HSE06 ΔSCF on r2SCAN geometries run on amorphous 1:4:1 indium-gallium-zinc oxide, In atom (with a share of the trapped electrons; neighbours O at 2.21, 2.22, 2.24 and 2.29 Å; nearest metal Ga at 2.71 Å; 1.19 Å from the defect) at an O vacancy (charge 0; the missing O was bonded to 1 In and 2 Ga; nearest metals In at 1.2 Å, Ga at 1.6 Å, Ga at 3.2 Å, Ga at 3.3 Å and Ga at 3.4 Å) (remark: not checked against measurements; a learned potential made the glass; includes a lasting rearrangement of the glass) finished: EB(In 3d) − ⟨EB(In 3d, defect-free film)⟩ = -0.40 eV
RPBE ΔSCF on r2SCAN+rVV10 geometries run on NH/TiN(111) (1 ML, bulk-continuation N sites), O atom (bonded to C and Hf; accepting an H bond from N; one of 4 alike) of intact adsorbed Hf(OMe)4, θ = 1.08 nm⁻² (remark: its lab check passed, but had no case like this; an idealized termination; the hole is probably overscreened in this small cell) finished: EB(O 1s) (EF = 0, calibrated to one experimental line) = 530.59 eV
harmonic transition-state theory on rev-vdW-DF2 run on elementary step AlI* → Al* + I* on the mixed Al/Rh-terminated RhAl(110) surface bearing 7.9 pre-adsorbed P per nm², lateral cell area: 1.01 nm² (remark: this method missed its lab check on clean surfaces' barriers; the layer has a lower arrangement that the search missed; the surface itself rearranges; counts from the reactant's rearranged layer; the search may have missed a lower arrangement of the layer) finished: log10 of the fraction of gas-phase collisions with the surface that lead to reaction at 300 °C = 0.0
PBEsol run on PdAl (space group #198), pair made of a missing aluminum atom and carbon at an interstitial site (v_Al–C_i) (remark: not checked against measurements) finished: ΔEf relative to the most stable C site (Pd-rich limit set by E_f = 0 for a native defect) = 0.31 eV, ΔEf relative to the most stable C site (Al-rich limit set by E_f = 0 for a native defect) = 1.91 eV, formation energy relative to the most stable C site, at the midpoint of the chemical potential range = 1.11 eV
CCSD(T)//ωB97X-D3(BJ) run on gas-phase dissociation GeMe3(NSi2H6) → GeMe2(NSi2H6) + CH3 (remark: not checked against measurements) finished: 0 K bond dissociation energy = 3.46 eV
rev-vdW-DF2 run on α-cristobalite SiO2(101) slab bearing 4.9 single silanols (≡Si-OH) per square nanometer of surface, band of the Mo-O stretch of O bonded to Mo (one mode per cell) at the reacting site before the step O-MoOCl3* + NH3 → O-MoOCl2(NH2)* + HCl (earlier: MoOCl4 binds at O-H and loses Cl as HCl), A_cell = 1.6 nm² finished: mean length of the bonds involved in the stretch = 1.666 angstrom
PBEsol on HSE06 geometries run on HfO2 (space group Pca21), Ta on Hf's site next to Zr on Hf's site, charge 0, spin 1/2, about C1 symmetry, nucleus: Zr with 7 O at 2.04 to 2.28 Å, part of the defect, 3.77 Å from the atom with the most spin (remark: the electron may be partly the host's own) finished: spin density integrated over the atom's Voronoi cell = 0.052 electrons
r²SCAN run on P at the Ir(111)/α-Al2O3(0001) coincidence interface with Al-terminated α-Al2O3, Γ = 1/0.77 atoms/nm², 3:1 interface supercell, twisted by 30°, Al2O3 lattice strained -1.1% and -1.1% (remark: not checked against measurements; an idealized interface, with no sites tried inside the Al2O3; the cell's two interfaces act on each other across the thin layer) finished: segregation energy at the most stable site, relative to a substitutional site in bulk Ir (negative = favorable segregation) = -1.27 eV